Simulation summary

We ran DFT (r2SCAN) on an O vacancy with added 2 H near the interface of amorphous HfO2 on amorphous SiO2 (model 2) (0.3 Å into the amorphous HfO2 from interface 1) (remark: one site in one model; a metastable level in HSE06; the passivant doesn't stay bonded at the defect; includes a wider rearrangement of the stack; an unsure charge correction; the same calculation in HSE06 missed its lab check) and found that its thermodynamic charge-state transition energy (+4/+3) measured from the valence band top of amorphous HfO$_{2}$ is 3.60 eV.
We ran hybrid DFT (HSE06) on O interstitial near the amorphous HfO$_{2}$/amorphous Al$_{2}$O$_{3}$ interface (5.1 Å from interface 2 in a-Al$_{2}$O$_{3}$, bonded to 2 O for q = +2 and to 3 Al for q = -2) (remark: one site in one model; the glass itself may hold the carrier; the defect moves or rebonds away from this site; its depth differs with its charge; this method missed its lab check) and found that its thermodynamic charge-state transition energy (+2/0) measured from the valence band top of amorphous HfO$_{2}$ is 0.78 eV, its thermodynamic transition level (+2/0), energy below the conduction band minimum of amorphous HfO$_{2}$ is 4.77 eV, its thermodynamic charge-state transition energy (+2/0) measured from the valence band top of amorphous Al$_{2}$O$_{3}$ is 0.65 eV and its thermodynamic transition level (+2/0), energy below the conduction band minimum of amorphous Al$_{2}$O$_{3}$ is 4.79 eV.